Calculations on Pb2ZnSSe2 (Cm) with DFT-PBE (remark: doubtful) yield a hole effective mass (harmonic mean over directions) of 0.561 m_0.
With DFT-PBEsol, we obtain for Pb2ZrTiO6 (P4mm) (-2% biaxial strain in the (001) plane) a hole effective mass (harmonic mean over directions) of 0.491 m_0, an E(ε) − E(0) of 5.014 meV/atom and an avg. in-plane stress (+ = tension) of -2.699 GPa.
With DFT-r2SCAN, we obtain for Sc2MgO4 (R3m) a hole effective mass (harmonic mean over directions) of 1.044 m_0.
Calculations on Mg1 O2 Zn1 (#8) (ε_[100] = +1.5%, uniaxial) with GLLB-SC yield a hole effective mass (harmonic mean over directions) of 1.232 m_0.
With DFT (LDA), we obtain for K3SbS4 (Cmc21) a hole effective mass (harmonic mean over directions) of 1.646 m_0.
Calculations on Li2 Nb4 O11 (#12) (under 3 GPa pressure) with PBE+D3(BJ) (remark: doubtful) yield a hole effective mass (harmonic mean over directions) of 2.121 m_0.
Calculations on Al1 Ga5 Sb6 (#156) (under 6 GPa pressure) with DFT-PBE yield a hole effective mass (harmonic mean over directions) of 0.081 m_0.
With WC, we obtain for α-disodium carbonate ((0001) plane strained biaxially by +4.5%, remaining dimensions unchanged) (remark: doubtful) a hole effective mass (harmonic mean over directions) of 2.434 m_0.
Calculations on SnGeO2 (Cmc21) with rev-vdW-DF2 yield a hole effective mass (harmonic mean over directions) of 1.006 m_0.
Calculations on Hf1 O5 W1 (#107) with DFT-PBE (remark: doubtful) yield a hole effective mass (harmonic mean over directions) of 1.547 m_0.
Calculations on Nb1 O10 Ta3 (#8) (biaxially strained by -1.5% in the (100) plane) with RPBE yield a hole effective mass (harmonic mean over directions) of 1.870 m_0.
In experiments on unstrained TiO2 (anatase, I41/amd), the hole mass is 0.8 m_e (298 K). Calculations on anatase titanium(IV) oxide (biaxially strained by -1.6% in the (100) plane) with DFT-r2SCAN yield a hole effective mass (harmonic mean over directions) of 1.441 m_0, an E(ε) − E(0) of 6.545 meV/atom and an avg. in-plane stress (+ = tension) of -5.637 GPa.
Calculations on Al1 B3 N4 (#44) (under 3 GPa pressure) with GLLB-SC (remark: doubtful) yield a hole effective mass (harmonic mean over directions) of 1.203 m_0.
With DFT-PBEsol, we obtain for La1 Li1 O6 Sn2 (#123) (remark: doubtful) a hole effective mass (harmonic mean over directions) of 2.012 m_0.
Calculations on Mg4ZnCdO6 (Pm) (+0.5% biaxial strain in the (001) plane) with mBJ yield a hole effective mass (harmonic mean over directions) of 1.808 m_0.
With DFT-PBE, we obtain for Ge1 Mg1 O6 Si1 Zn1 (#146) (biaxially strained by -3% in the (0001) plane) (remark: doubtful) a hole effective mass (harmonic mean over directions) of 1.843 m_0 and an E(ε) − E(0) of 27.04 meV/atom.